DFT results

Within vdW-DF3-opt1, TiMo5Ir2 in P-4m2 is found to have a mean density of states in a window of roughly ±0.2 eV centred on E_F of 1.039 states/eV per atom.

trigonal Ag2SrO2 in No. 164 (keeping the Na2SrO2 lattice) was studied in DFT-r2SCAN, where its mean density of states in a window of roughly ±0.2 eV centred on E_F equals 0.270 states/eV per atom, its Voigt–Reuss–Hill shear modulus equals 36.58 GPa, its Hill-averaged Young's modulus equals 99.89 GPa, its C11 equals 169.8 GPa, its C12 equals 91.07 GPa and its C13 equals 112.8 GPa.

Within DFT-r2SCAN, Co3Ni2Cu2 in R3m (at 3 GPa) is found to have a mean density of states in a window of roughly ±0.2 eV centred on E_F of 0.764 states/eV per atom, a spin polarization near the Fermi level of -65.42 % and a max. atomic spin moment m_s of 1.894 μ_B.

Within rMS-RPBEl, Ce2MoO6 in I-42m is found to have a mean density of states in a window of roughly ±0.2 eV centred on E_F of 0.951 states/eV per atom, a spin polarization near the Fermi level of 99.42 % and a max. atomic spin moment m_s of 0.874 μ_B.

InTa3Bi5 in P6/mmm (on the lattice of InTi3Bi5) was studied in DFT-HSE06 (remark: doubtful), where its mean density of states in a window of roughly ±0.2 eV centred on E_F equals 0.423 states/eV per atom.

tetragonal Hf3Si2 in No. 127 was studied in DFT-PBEsol, where its mean density of states in a window of roughly ±0.2 eV centred on E_F equals 0.708 states/eV per atom, its Voigt–Reuss–Hill shear modulus equals 101.6 GPa, its Hill-averaged Young's modulus equals 249.1 GPa, its C11 equals 309.8 GPa, its C12 equals 62.76 GPa and its C13 equals 105.7 GPa.

Within PBEsol+U, Gd3Co2Zn in P4/mmm (remark: doubtful) is found to have a mean density of states in a window of roughly ±0.2 eV centred on E_F of 0.635 states/eV per atom, a spin polarization near the Fermi level of 7.96 % and a max. atomic spin moment m_s of 7.024 μ_B.

Within optB88-vdW, Tl2Sc2Bi2S in I4/mmm is found to have a mean density of states in a window of roughly ±0.2 eV centred on E_F of 0.226 states/eV per atom.

tetragonal Fe2CoAlC in No. 123 was studied in DFT (LDA), where its mean density of states in a window of roughly ±0.2 eV centred on E_F equals 0.953 states/eV per atom, its spin polarization near the Fermi level equals -10.55 % and its max. atomic spin moment m_s equals 0.241 μ_B.

Within MS-B86bl, monoclinic GeWSSe3 in No. 6 (keeping the SnWSSe3 lattice) is found to have a mean density of states in a window of roughly ±0.2 eV centred on E_F of 0.203 states/eV per atom.

Within DFT-r2SCAN, tetragonal Mg3Y4Ag in No. 123 ((110) plane strained biaxially by -1.5%, remaining dimensions unchanged) is found to have a mean density of states in a window of roughly ±0.2 eV centred on E_F of 0.959 states/eV per atom, a ΔE vs. the undeformed cell of 4.516 meV/atom and an average in-plane stress (σ_xx + σ_yy)/2 (tensile > 0) of -1.887 GPa.

trigonal Hf2Pt3Si4 in No. 164 was studied in DFT-r2SCAN, where its mean density of states in a window of roughly ±0.2 eV centred on E_F equals 0.320 states/eV per atom.

Within DFT-HSE06, tetragonal Ni7Ga in No. 139 is found to have a mean density of states in a window of roughly ±0.2 eV centred on E_F of 0.248 states/eV per atom, a spin polarization near the Fermi level of -3.35 % and a max. atomic spin moment m_s of 1.015 μ_B.

tetragonal CoPd2Zn in No. 99 (-0.75% (001) biaxial strain) was studied in DFT (LDA), where its mean density of states in a window of roughly ±0.2 eV centred on E_F equals 0.851 states/eV per atom, its average v_F equals 3.085 10⁵ m/s, its spin polarization near the Fermi level equals -56.86 %, its max. atomic spin moment m_s equals 1.498 μ_B, its magnetocrystalline anisotropy energy (MAE, easy axis positive) equals 0.081 meV/atom and its uniaxial magnetocrystalline anisotropy constant K_u (positive for easy axis) equals 1.022 MJ/m³.

Within DFT (LDA), hexagonal Y3PdIn5 in No. 189 is found to have a mean density of states in a window of roughly ±0.2 eV centred on E_F of 0.330 states/eV per atom.

tetragonal ordered Ta0.5Nb0.5Mo4 in No. 83 (+0.5% (100) biaxial strain) was studied in DFT-r2SCAN, where its mean density of states in a window of roughly ±0.2 eV centred on E_F equals 0.465 states/eV per atom, its ΔE vs. the undeformed cell equals 0.882 meV/atom and its average in-plane stress (σ_xx + σ_yy)/2 (tensile > 0) equals 1.885 GPa.

trigonal TiSnPtSe6 in No. 156 was studied in DFT (LDA), where its mean density of states in a window of roughly ±0.2 eV centred on E_F equals 0.219 states/eV per atom.

cubic VCd3 in No. 221 was studied in DFT-HSE06, where its mean density of states in a window of roughly ±0.2 eV centred on E_F equals 0.378 states/eV per atom, its spin polarization near the Fermi level equals 3.21 % and its max. atomic spin moment m_s equals 2.902 μ_B.

CaPdPO6 in P312 (-3.6% biaxial strain in the (0001) plane) was studied in DFT (LDA) (remark: doubtful: the average over energy may be far from the value at the Fermi level itself, and can even change the other way), where its mean density of states in a window of roughly ±0.2 eV centred on E_F equals 0.683 states/eV per atom.

Within DFT-r2SCAN, RuIr2AgCu4 in R-3m (on the lattice of RuNi2AgCu4) is found to have a mean density of states in a window of roughly ±0.2 eV centred on E_F of 1.070 states/eV per atom.

Within DFT-PBEsol, tetragonal CdSnSTe in No. 119 is found to have a mean density of states in a window of roughly ±0.2 eV centred on E_F of 0.215 states/eV per atom.

Within DFT (LDA), tetragonal CaCrO2 in No. 123 (remark: not the ground state) is found to have a mean density of states in a window of roughly ±0.2 eV centred on E_F of 0.679 states/eV per atom, an average v_F of 2.940 10⁵ m/s, a spin polarization near the Fermi level of 53.56 % and a max. atomic spin moment m_s of 1.574 μ_B.

trigonal NiCuAl4 in No. 156 (-3% (10-10) biaxial strain) was studied in DFT (LDA), where its mean density of states in a window of roughly ±0.2 eV centred on E_F equals 0.338 states/eV per atom.

Within rev-vdW-DF2, rhombohedral niobium disulfide in No. 166 (-3% strain along [11-20], no Poisson relaxation) is found to have a mean density of states in a window of roughly ±0.2 eV centred on E_F of 0.561 states/eV per atom, an average v_F of 4.590 10⁵ m/s, a ΔE vs. the undeformed cell of 8.712 meV/atom and a σ (uniaxial, tension positive) of -5.083 GPa.

Zr3Co2Cu3 in P-62m (-2.25% uniaxial strain along [0001]) was studied in MS-PBEl, where its mean density of states in a window of roughly ±0.2 eV centred on E_F equals 0.817 states/eV per atom.

Within rSCAN, TaNbRh6 in P4/mmm (-4.5% biaxial strain in the (001) plane) is found to have a mean density of states in a window of roughly ±0.2 eV centred on E_F of 0.561 states/eV per atom.

Nb2VN3 in I4/mmm was studied in LAK, where its mean density of states in a window of roughly ±0.2 eV centred on E_F equals 0.372 states/eV per atom, its spin polarization near the Fermi level equals 3.98 % and its max. atomic spin moment m_s equals 1.892 μ_B.

Within OFR2, orthorhombic Ni4TiSi3 in No. 35 is found to have a mean density of states in a window of roughly ±0.2 eV centred on E_F of 0.385 states/eV per atom.

Within DFT-HSE06, orthorhombic Nb3W2Mo3 in No. 71 ((001) plane strained biaxially by +2%, remaining dimensions unchanged) is found to have a mean density of states in a window of roughly ±0.2 eV centred on E_F of 0.407 states/eV per atom, a ΔE vs. the undeformed cell of 22.56 meV/atom and an average in-plane stress (σ_xx + σ_yy)/2 (tensile > 0) of 10.59 GPa.

hexagonal SbS in No. 194 was studied in r²SCAN+rVV10, where its mean density of states in a window of roughly ±0.2 eV centred on E_F equals 0.415 states/eV per atom and its average v_F equals 9.284 10⁵ m/s.

Within DFT (LDA), tetragonal ZnMnGe in No. 129 (keeping the MgMnGe lattice) is found to have a mean density of states in a window of roughly ±0.2 eV centred on E_F of 0.559 states/eV per atom, a spin polarization near the Fermi level of -25.16 % and a max. atomic spin moment m_s of 2.082 μ_B.

Within DFT-r2SCAN, Ta4W5 in I4/mmm is found to have a mean density of states in a window of roughly ±0.2 eV centred on E_F of 0.597 states/eV per atom, a Voigt–Reuss–Hill shear modulus of 87.43 GPa, a Hill-averaged Young's modulus of 236.1 GPa, a C11 of 403.2 GPa, a C12 of 201.4 GPa and a C13 of 181.8 GPa.